Computed values

1. a free-standing (110) film of 4 cation layers cut from rutile (P42/mnm) TiO2, 2×1 cell, with 2 NH3 taken up on each face per 38 Å² cell: PBEsol on r2SCAN+rVV10 geometries (remark: not checked against measurements; these methods wrongly put other TiO2 phases below rutile) energy relative to bulk rutile (P42/mnm) and isolated NH3 at 0 K -23.8 meV per cation